DFT results

MACE-MPA-0 (machine-learned potential) gives Sr₂Ag₂PtO₂Se₂ (space group I4/mmm) (remark: doubtful: it relaxed to a cell whose proportions differ from the given one's by over 8%) a K0 of 66 GPa.
PBEsol gives V₃Fe₂ (space group C2/m) a K0 of 245 GPa.
MACE-MPA-0 (machine-learned potential) gives Ca2ZnSO6 (space group R-3) a K0 of 143 GPa.
HSE06 predicts that Cu₂AlGaO₄ (space group R-3m) has a K0 of 176 GPa.
PET-MAD-S 1.6 (machine-learned potential) gives Ag2AlInS2Te2 (space group C2) a K0 of 47 GPa.
BEEF-vdW gives Hf₂WPt (space group P4/mmm) a K0 of 179 GPa.
PET-OMat-S (machine-learned potential) gives MgCd₅S₂Te₄ (space group P3m1) a K0 of 39 GPa.
r²SCAN predicts that Sc3Au2Zn2Ge2 (space group Cm) has a K0 of 101 GPa.
PBEsol predicts that BaMgAuSi2 (space group I-4m2) has a K0 of 71 GPa.
MACE-MPA-0 (machine-learned potential) predicts that Ag₂Sn₃GeAs₆ (space group P1) has a K0 of 45 GPa.
PBEsol gives SC16 AlAs (with the lattice vectors of GaAs) a K0 of 74 GPa. In the lab, unstrained AlAs (zincblende, F-43m) shows a bulk modulus of 74 GPa.
PET-OMat-S (machine-learned potential) predicts that Pd₅Zn (space group C2/m) has a K0 of 156 GPa.